Computed values

1. rhombohedral Y₂Pd₆B(011̄2) slab (R3̄m, rhombohedral): DFT-PBEsol surface formation energy 1.68 J/m^2
2. tetragonal Ti₅Si₄(110) slab (P4₁2₁2, tetragonal): DFT-r2SCAN work function Φ 4.59 eV
3. TaNbRe2 (Fm-3m): DFT-r2SCAN ΔHf -0.43 eV per atom
4. monoclinic Y₅GaSi₆O₂₁ (C2, monoclinic): PBE0 ΔHf -3.22 eV per atom
5. tetragonal Be₃WN₄ (I4̄2m, tetragonal): r2SCAN+rVV10 total magnetic moment per atom 0.00 Bohr magnetons per atom
6. CuSb2Te (P-3m1): r2SCAN+D4 average volume per atom 27.3 Å3/atom
7. tetragonal HgCd₃Ge₂S₈ (P4̄, tetragonal): HSE06+D3 total magnetic moment per atom 0.00 Bohr magnetons per atom
8. tetragonal Ag₁₅Sn₂P₁₅N₃₂ (I4̄, tetragonal): DFT-HSE06 theoretical bandgap energy 2.77 eV
9. orthorhombic Rb₂ZnBeFeTe₄ (I222, orthorhombic): r2SCAN+rVV10 theoretical density 4.87 g/cm^3, energy relative to competing phases 61 meV per atom, cohesive energy 3.12 eV per atom
10. tetragonal Ba₂SrCaCl₈ (I4/mmm, tetragonal): DFT-r2SCAN total magnetic moment per atom 0.00 Bohr magnetons per atom
11. triclinic CaYAlHfO₆(1̄12) slab (P1̄, triclinic): DFT-r2SCAN E_vac − E_VBM 6.08 eV
12. rhombohedral In₁₅Se₁₄ (R3̄, rhombohedral): r2SCAN+rVV10 K0 17 GPa
13. schafarzikite-type CoAs₂O₄: r2SCAN+U fully quasiharmonic direction-averaged coefficient of linear thermal expansion at 300 K (r²SCAN+U) 10.4 10⁻⁶/K, percentage of the positive CTE contribution offset by negative-Grüneisen modes at 300 K (r2SCAN+U) 1 %
14. rhombohedral Th₂Ni₁₁Zn₆(101̄1) slab (R3̄m, rhombohedral): PET-MAD, on structures that it relaxed and DFT didn't (remark: on (10−11), next to Ni, Th and Zn) Ea(N₂(g) dissociative adsorption, MLIP//MLIP) 0.73 eV, ΔE‡(N₂* dissociation, MLIP//MLIP) 1.69 eV, transition-state energy for N₂ dissociation (MLIP energies and geometries) 0.73 eV, MLIP energy of adjacent coadsorbed N₂ fragments (MLIP-relaxed structures) 0.22 eV
15. orthorhombic LaHf₂N₃ (Immm, orthorhombic): DFT-PBEsol rigidity modulus 110 GPa, Young's modulus 279 GPa
16. CdZn2BeTe4 (I-42m): DFT-HSE06 theoretical bandgap energy 2.52 eV
17. Nowotny–Juza LiZnP: r2SCAN+rVV10 total magnetic moment per atom 0.00 Bohr magnetons per atom
18. orthorhombic Li₃Ti₃Ta₅Ir₈Si₈ (Pmm2, orthorhombic): DFT-r2SCAN ΔHf -0.87 eV per atom
19. monoclinic ZrSn₂O₄ (P2₁/c, monoclinic): r2SCAN+rVV10 K0 45 GPa
20. perovskite LaVO₃(001) slab (Pnma, orthorhombic): DFT-r2SCAN surface formation energy 1.43 J/m^2
21. orthorhombic Sr₂Pt₂Al (Immm, orthorhombic): DFT-PBEsol ΔHf -0.84 eV per atom
22. BaCaTe2 (P63/mmc): DFT-HSE06 theoretical bandgap energy 2.03 eV
23. hexagonal Ba₃Ca₄H₁₂BrCl (P6̄, hexagonal), substitutional Na impurity at the Ca site (NaCa): derived from HSE06, and from the study of a defect (r2SCAN, against HSE06's band edges) impurity acceptor level depth, measured from the closest band edge 2.07 eV
24. cubic LiRhAl₂(210) slab (Fm3̄m, cubic): DFT-r2SCAN surface formation energy 1.63 J/m^2